Computed values

When an isolated Fe adatom on Cl-covered Si(111) (Cl bound 1:1 to the top-layer Si atoms) is calculated with r2SCAN+rVV10, the adatom–Si bond length (shortest) at the lowest-barrier diffusion transition state is 2.24 angstrom, the transition-state height above the clean surface's topmost atom, for the lowest-barrier hop is -0.98 angstrom and the adatom local spin magnetic moment, magnitude, by Hirshfeld analysis at the saddle of the minimum-barrier hop is 2.21 μ_B.
When a single In adatom on bare CoSi2(111), ending in a Si-Co-Si trilayer is calculated with r2SCAN+rVV10, the shortest distance to an Si atom at the most stable adsorption site is 2.80 angstrom, the perpendicular height over the clean surface's highest atom, in the most favorable site is 1.64 angstrom, the QTAIM (Bader) charge at the minimum-energy site is 0.44 e and the magnitude of the Hirshfeld atomic spin population N↑ − N↓ of the adatom at the minimum-energy site is 0.00 μ_B.